{"compound": "tetragonal Ba2 Bi1 N1 Sr1", "space_group": "#123", "method": "PBEsol", "formation energy from the elements [eV/atom]": -0.86}
{"compound": "Ti2Pd2GeSi", "space_group": "R3m", "method": "PBEsol", "elastic stiffness coefficient c13 [GPa]": 100.2, "elastic stiffness coefficient c33 [GPa]": 263.1, "elastic stiffness coefficient c44 [GPa]": 51.22, "Poisson's ratio (Voigt–Reuss–Hill average)": 0.332, "longitudinal acoustic velocity (polycrystalline average) [km/s]": 5.849, "shear sound speed (polycrystalline) [km/s]": 2.936}
{"compound": "CaIn2SnO6", "space_group": "R3", "system": "at 3 GPa", "method": "HSE06", "mean atomic volume [Å3/atom]": 12.7}
{"compound": "Sc2GeTe4", "space_group": "R-3m", "method": "r2SCAN+D3(BJ)", "mean atomic volume [Å3/atom]": 30.9}
{"compound": "LiAl2NbO6", "space_group": "R3", "method": "MACE-MPA-0 (machine-learned potential)", "min. optical phonon freq. at Γ (imag. as negative) [cm⁻¹]": 202.6}
{"compound": "Tl2PtCl6", "space_group": "Fm-3m", "method": "PBEsol", "one-third of the trace of the high-frequency dielectric tensor": 4.583, "directionally averaged long-wavelength refractive index": 2.141, "linear birefringence (e-ray index minus o-ray index)": 0.000}
{"compound": "orthorhombic Pd1 Sn2", "space_group": "#58", "method": "r2SCAN", "min. optical phonon freq. at Γ (imag. as negative) [cm⁻¹]": 45.85}
{"compound": "orthorhombic Mo1 Si2 Ta1", "space_group": "#25", "method": "PBEsol+DMFT", "long-time d-shell moment in the paramagnet (maximum over sites) [Bohr magnetons]": 0.106, "largest equal-time local magnetic moment of any d shell [Bohr magnetons]": 1.739, "effective mass enhancement": 1.071}